formula  space group  method  result
Y₆GeSi₂Se₃  C2/m, #12  r2SCAN  real part of the dielectric function at 633 nm 4.6; ε″(633 nm) 10
Sc₈CAs₃Se₄  R3̄m, #166  r2SCAN  λ_dip (reflectance) 410 nm; reflectivity at the dip 31 %
SrTcF₆  R3̄m, #166  HSE06  theoretical minimum direct band gap 5.76 eV
CaBi₂Cu₂O₄Se₂  I4/mmm, #139  r2SCAN+rVV10  per-atom electron population of the occupied O(2p) states 5.0; occupied O 2p band center relative to the Fermi level -2.08 eV; per-atom electron population of the occupied Se(4p) states 4.7; occupied Se 4p band center relative to the Fermi level -3.10 eV